With LDA, we obtain for Nb2SSe3 (space group P3m1) a density of states within about 0.2 eV of the Fermi level of 0.927 states/eV per atom.
Calculations on TiSiO4 (space group F-43m) with PBE yield a mean electron mass of 3.66 electron masses.
Calculations on La2FeAlO6 (space group P4/mmm) with LDA yield a density of states at the Fermi level of 0.232 states/eV per atom, a spin polarisation near the Fermi level of -57.34 % and a largest spin moment on one atom of 1.823 μB.
Calculations on Fe2Pt3Ni3 (space group Cmmm) (uniaxial [010] strain of +3%, laterally clamped) with EAM (force field) yield an energy relative to the unstrained cell of 7.910 meV/atom and a uniaxial stress, positive in tension of 6.852 GPa.